Cu (Fm-3m), mode I cleavage on (110), cut between atomic planes 1.26 Å apart | r2SCAN (remark: not checked against measurements) | relaxed work of separation W_sep in the 1×1 surface cell (both surfaces combined): 3.66 J/m^2 | unrelaxed work of separation (both surfaces combined): 3.77 J/m^2 | ideal cleavage strength (rigid separation): 22.5 GPa | crack opening at the maximum of the traction–separation curve: 0.56 Å | rigid decohesion energy per bond crossing the cleavage plane: 0.35 eV